crystal; space group; system; theory; remark; result
CuPt-ordered Ga2PAs; R3m; +1% biaxial strain in the (0001) plane; GFN1-xTB (tight binding); -; V/N 23 Å³ per atom
orthorhombic Sr₂Au₃Si; Pmm2, no. 25; -; AM05; -; density of states within about 0.4 eV of the Fermi energy 0.477 states/eV per atom
hexagonal TlAgS; P6̄m2, no. 187; -; LDA; -; calculated bandgap 0.0 eV
tetragonal GeSi₅; I4̄m2, no. 119; -; GGA-PBEsol; -; "lowest ω_opt(Γ) (< 0 if imaginary) 107.9 cm-1; mean phonon thermal conductivity κph at a temperature of 300 K 53.79 W m⁻¹ K⁻¹; in-plane (⊥ c) lattice thermal conductivity at room temperature 57.93 W m⁻¹ K⁻¹; κl,avg (300 K, no isotope scattering) 58.78 W m⁻¹ K⁻¹"
tetragonal LaScSe₂; P4/mmm, no. 123; -; PET-OMat-S (machine-learned potential); without LO-TO splitting; maximum zone-center phonon frequency (no LO-TO splitting) 213 cm-1
trigonal In₄N₂PBi; P3m1, no. 156; -; rev-vdW-DF2; doubtful: it includes the strain energy of another functional's geometry; E_f 0.1 eV/atom
tetragonal Ba₂ZrPbO₆; I4/m, no. 87; -; PET-OMAD-S (machine-learned potential); without LO-TO splitting; maximum zone-center phonon frequency (no LO-TO splitting) 700 cm-1
HfAgCu; I4mm; -; sX-LDA; -; "density of states within about 0.2 eV of the Fermi energy 0.366 states/eV per atom; average Fermi velocity 4.294 10⁵ m/s"
RbZn2BO3Cl2; R32; -; vdW-DF3-opt1; -; V/N 21 Å³ per atom
triclinic Ba₄BiSb₃O₁₀; P1, no. 1; -; LDA; doubtful: it includes the strain energy of another functional's geometry; E_f -2.3 eV/atom
HgGa4As4S; R3m; -; r²SCAN; -; "ρ_calc 5.784 g/cm^3; average nearest-neighbor distance 2.431 Å; unit-cell edge length a 4.024 Å; length of lattice vector c 49.82 Å; avg. NN distance at the Hg site (4 neighbors) 2.597 Å"
BeCuGaS3; Cm; -; revPBE0+SOC; -; lowest ω_opt(Γ) (< 0 if imaginary) 88.95 cm-1
rhombohedral Mg₂TiSnO₆; R3, no. 146; -; GGA-PBEsol; -; elastic Debye temperature θD 611.2 K
MgHfAu2; Fm-3m; -; AM05; -; lowest ω_opt(Γ) (< 0 if imaginary) 71.67 cm-1
tetragonal MgTi₂Cr; P4/mmm, no. 123; -; GGA-PBEsol; -; V/N 16 Å³ per atom
WPt4Pd; Pmmm; -; HSE06; -; density of states within about 0.4 eV of the Fermi energy 0.602 states/eV per atom